First-principles data

When 4H-barium manganese trioxide in No. 194 (at a temperature of 300 K) is calculated with r2SCAN+U, the median phonon mean free path for heat conduction is 44 nm, the median v<sub>g</sub> of heat-carrying phonons is 3.0 km/s and the median phonon scattering time for heat-carrying modes is 16 ps.
We ran r2SCAN on AuVS<sub>2</sub> in No. 194 (remark: without LO-TO splitting) and found that its highest optical phonon frequency at Γ is 496 cm-1.